First-principles data

According to rSCAN, Fe₅Pt₃Ni₂ (space group P4/mmm) has a density of states within about 0.2 eV of the Fermi level of 0.652 states/eV per atom, a spin polarisation near the Fermi level of -54.01 % and a largest spin moment on one atom of 3.111 μB.